DFT results

HfO₂ (hafnium(IV) oxide) (Pca2₁), (100) slab, 7.9 Å film by LDA -> E_vac − E_CBM 3.40 eV; vs observed: HfO2 (phase not stated): electron affinity = 2.5 eV
Hf₄PtCd, (100)-cut slab, about 12 Å thick ({001} on the underlying tetragonal axes) by PW91 -> electronic DOS in a window of about ±0.2 eV centered on the Fermi energy 1.258 states/eV per atom
CoCu (P-6m2) by PW91 -> cell volume per atom 11.4 A^3/atom
SnGeSb4Se8 (C2/m), sheet, 2 layers by rVV10 -> cleavage energy E_cl 0.40 J/m2
ordered W₀.₅Mo₀.₅O₃ (P4mm), substitutional vanadium impurity at the W site, under -1.5% of biaxial strain in the (001) plane, 1 in 4 by PBE (remark: doubtful) -> energy of substitution 1.38 eV
Al₃P₂As (P3m1), (11-20) slab, 3.9 Å film by HSE06@PBE -> E_vac − E_CBM 3.45 eV
In₃GaTe₂Se₂ (Cm) by SevenNet-l3i5+D3(BJ) (machine-learned potential) -> cell volume per atom 31.4 A^3/atom
ordered Sn₀.₂₅Ge₀.₇₅ (P-4m2), neutral vacant Ge site (VGe) (next to 2 Ge and 2 Sn), 32-atom cell, Ge-rich by PET-OMAD-S (machine-learned potential) -> E_f 1.48 eV
ordered Hf₀.₂Zr₀.₈O₂ (I4/m) by PBEsol -> m_e* 0.79 m_e
NaTh₃ (Pm-3m), (111) slab, 11.4 Å film by r2SCAN -> specific surface energy 0.83 J/m2
BaHfO₂ (R3m), (11-20) slab, 5.5 Å film by PBE (remark: doubtful: it includes the strain energy of another functional's geometry) -> specific surface energy 0.03 J/m2
In2SeTe (Cm) by PBE+D3(BJ) -> cell volume per atom 32.2 A^3/atom
GeSiN₂O (P2₁), (100) slab, 9.6 Å film by MACE-MPA-0 (machine-learned potential) -> specific surface energy 1.59 J/m2
CaPbTe2 (P4/mmm), neutral Te vacancy (next to 4 Ca and 2 Pb), 32-atom cell, from the pure elements by MACE-MPA-0 (machine-learned potential) -> E_f 2.70 eV
AuIn₂Sb₂ (P2/c) by PBEsol -> lowest optical phonon frequency at Γ (imaginary shown as negative) 16.26 1/cm
La₂Zn₁₇ (R-3m), substitutional Hf impurity at the La site (HfLa), 1 in 4 by PET-MAD-S 1.6 (machine-learned potential) -> energy of substitution 1.78 eV